We ran r²SCAN+rVV10 on rhombohedral MgSnF6 (R-3) and found that its modulus of rigidity (G) is 34 GPa and its modulus of elasticity in tension is 74 GPa. When tetragonal NbSiO4 (I41/amd) is calculated with r2SCAN, the modulus of rigidity (G) is 87 GPa and the modulus of elasticity in tension is 231 GPa. When orthorhombic Sr6MgPdHg2 (Immm) is calculated with r2SCAN, the net magnetization is 0.00 μB/atom. When orthorhombic Li2BaCdBi2 (Amm2) is calculated with r2SCAN, the net magnetization is 0.00 μB/atom.